DFT results

amorphous Si₃N₄, surface groups: 4.3 NH₂/nm² + 4.3 NH/nm², reaction N-H* + MoCp2H2 → N-MoH2(C5H5)* + CpH (MoCp2H2 = bis(cyclopentadienyl)dihydridomolybdenum) at a full inhibitor layer of acetic acid (bound by AcOH + NH2* → C2H3O2* + NH3; 4.3 per nm²), less one molecule per cell,, cell footprint 1.16 nm², gas pressure set to 10 Pa
functional: transition-state theory on rev-vdW-DF2//r²SCAN+rVV10
remark: not checked against measurements; its edge-sharing tetrahedra may be unusually reactive; one patch of a glass that a learned potential made; the slab has a lower form; with estimated vibrations
log10 of the rate constant of the reaction from the adsorbed state in s⁻¹ (250 °C): -20.8

dried amorphous SiO2, with strained, exposed Si and 1.4 free OH per nm², bis(ethylcyclopentadienyl)ruthenium adsorbed on a full inhibitor layer of (dimethylamino)trimethylsilane (bound by SiMe3(NMe2) → SiC3H9* + C2H6N*; 0.7 per nm²), 1.45 nm² cell
functional: transition-state theory on rev-vdW-DF2//r²SCAN+rVV10
remark: not checked against measurements; one patch of a glass that a learned potential made; the slab has a lower form; with estimated vibrations
Arrhenius activation energy of molecular desorption (250 °C): 0.85 eV
log10 of the rate constant of molecular desorption in s⁻¹ (150 °C): 8.1
log10 of the rate constant of molecular desorption in s⁻¹ (250 °C): 10.0
log10 of the rate constant of molecular desorption in s⁻¹ (350 °C): 11.3